Computed values

| crystal | symmetry | case | theory | remark | result |
|---|---|---|---|---|---|
| ZrSi2 (zirconium disilicide) | Cmcm | vacancy-mediated migration of Ir, on Zr's site, paired with a Zr vacancy, axes c < a < b | r2SCAN | - | q_Bader(Ir) at the transition state -2.69 e; magnetic moment of Ir at the transition state 0 μB; V_rel (saddle point) 13.2 Å³; minimum Ir-Si distance at the transition state 2.29 Å; minimum Ir-Zr distance at the transition state 2.70 Å |
| adsorbate-free cubic-phase TaN(100) with structural distortion | - | surface Ta atom (bonded to 5 N, and to Pt of the adsorbate; 0.5 Å below the adsorbate-free surface's top heavy atom) beside intact adsorbed Pt(MeCp)Me3, areal coverage of 0.65 per square nanometer | PBEsol ΔSCF on r²SCAN+rVV10 geometries | its lab check passed, but had no case like this; the thin slab distorts; the surface is metastable, as it has a lower form; partly dissociated, with a bond stretched by over 18%; the slab is probably too thin, so it may be 0.4 eV off; its calibration, in a metal, may not carry over | Ta 4f7/2 BE (vs. E_F, one-point calibration to experiment) 23.92 eV |
| SiH2CH3 adsorbed at Ni/Si-terminated NiSi(111) with 0.6 nm⁻² of pre-adsorbed iPr-dad | - | 1.54 nm² cell, iPr-dad: 1,4-diisopropyl-1,4-diazabutadiene | rev-vdW-DF2 | - | shortest adsorbate-surface Si-Si bond length 2.36 Å; carbon–hydrogen bond length in the adsorbate 1.10 Å; carbon–silicon bond length in the adsorbate 1.89 Å; silicon–hydrogen bond length in the adsorbate 1.50 Å |
| gas-phase reaction Si(CH3)2(N(CH3)2)2 + Si(OH)3(Si(OH)3) → Si(CH3)2(N(CH3)2)(Si(OH)3) + Si(OH)3(N(CH3)2) | - | second reactant: a molecular model of an oxygen vacancy, which is an Si-Si bond; surface modeled: silica | ωB97X-D3(BJ) | - | r(Si–N) of the reacting bond in the first reactant 1.73 Å; first-reactant Mayer bond order for the Si–N bond that undergoes reaction 1.09; Si Hirshfeld charge (first reactant) 0.43 e; length of the Si-Si bond of the second reactant that undergoes reaction 2.32 Å; Mayer bond order of the reacting Si–Si bond in the second reactant 0.88; Hirshfeld partial charge on Si at the reaction site of the second reactant 0.42 e |
| aqueous-phase scission of the vanadium–oxygen bond in VO(OH)2-OVO(OH)2 (a molecular model for V2O5) by the F⁻ ion | - | 3 added explicit waters, c(etchant) = 1 mol/L, via initial addition of the new group to the metal | ωB97M-V/SMD//B3LYP-D4 | this method missed its lab check; the vibrations don't confirm a saddle; includes the metal's uptake of water; the metal may hold too few waters; forms with a further bridge, which can be much lower, were left out | G(TS2) − G(separated reactants) for the V–O bond-breaking step at 25 °C 19.8 kJ mol⁻¹ |
| a-InGaZnO4 (6.9 OH/nm²) | - | N atom (in C7H11NZr; bonded to 2 C and Zr, and to Ga of the surface) of the adsorbed product of the step O-H* + O-Zr(C5H5)(NMe2)2* → (O)2Zr(C5H5)(NMe2)* + HNMe2 (earlier: ZrCp(NMe2)3 binds at O-H and loses NMe2 as HNMe2), areal coverage of 0.86 per square nanometer | r²SCAN ΔSCF on r²SCAN+rVV10 geometries | not checked against measurements; one small patch, and a learned potential made the glass; the surface is metastable, as it has a lower form; the product may have lower forms | ΔE_B N 1s relative to ZrCp(NMe2)3 in the gas phase, N with 2 C and Zr neighbours, averaged over 3 atoms 1.18 eV; initial-state part of the N 1s shift (relative to N bonded to 2 C and Zr in gaseous ZrCp(NMe2)3, a mean over 3 such atoms) 2.11 eV; final-state (screening) part of the N 1s shift (relative to N bonded to 2 C and Zr in gaseous ZrCp(NMe2)3, a mean over 3 such atoms) -0.93 eV |
| C54-TiSi2(111) surface step Ti(CH3)Cl3(a) → Ti(CH3)Cl2(a) + Cl(a) (Si-terminated, 8.8 CH3/nm² preadsorbed) | - | 1.36 nm² surface supercell | harmonic transition-state theory on rev-vdW-DF2 | this method missed its lab check on clean surfaces' barriers; the barrier may be too high, as the path starts above the reactants' lowest state; the surface itself rearranges; the layer rearranges into a higher form than its reference, and a lower one may exist; may include a further rebuilding of the surface; may be too fast, as any rise to the separated fragments isn't counted | log₁₀ of the reaction probability per gas-surface collision at 300 °C, without blocking by the layer -19.3 |
| the first transition state in the aqueous oxidation of the Si-Si bond of Si(OH)3-SiH(SiH3)2 (a cluster model of silicon) by HO2⁻ | - | 3 further explicit waters, etchant at 1 mol/L, multistep oxidation; at this point: Si-O forms | ωB97M-V/SMD//B3LYP-D4 | - | Si(central)–Si(leaving) Wiberg index 0.85; IAO-derived charge of the silicon center 1.56 e; charge of the departing Si atom in the intrinsic atomic orbital basis -0.10 e; Wiberg index of the developing Si···O bond 0.19 |
| TiN(111), with a full layer of NH in the places of the next N | - | reaction N-TiBr3* + NH3 → N-TiBr2(NH2)* + HBr (co-reactant's ligand exchange; following N-H* + TiBr4 → N-TiBr3* + HBr; the grafted Ti is bonded to one N and two NH of the surface), surface cell area 0.93 nm² | r²SCAN+rVV10 | - | ZPE contribution to the surface reaction barrier E_a, referenced to the adsorbed reactant -0.16 eV; zero-point vibrational contribution to the energy of the activated complex, relative to the separated reactants -0.08 eV; zero-point energy correction to the adsorption energy before reaction 0.08 eV; zero-point vibrational energy (ZPVE) correction to the reaction energy between separated reactants and separated products -0.08 eV |
| Si-C bond of Si(OH)3-CH2F cleaved by water in aqueous solution (a cluster model of an as-made or plasma-treated low-k film) | - | pure water, 3 explicit water molecules added, via the associative pathway | ωB97M-V/C-PCM//B3LYP-D4 | this method missed its lab check; the change with temperature is unreliable | log10 of the per-bond transition state theory rate in s⁻¹ at 80 °C in pure H2O -15.5; log10 of the per-bond transition state theory rate in s⁻¹ at 160 °C in pure H2O -12.0 |
| (CH3)3CNH2 on the (110) surface of molybdenum precovered with 2.9 (CH3)3CN species per nm² | - | 1.75 nm² surface supercell | optB88-vdW//rev-vdW-DF2 | the same calculation in rev-vdW-DF2 missed its lab check on clean surfaces | adsorption energy E_ads (negative = bound) -0.58 eV |
| monolayer CuGaP2S6 with a CuInP2S6-type structure | - | undistorted form, lattice and atoms fully relaxed | r2SCAN | not checked against measurements | ΔE relative to the polar state 250.54 meV per 10-atom cell |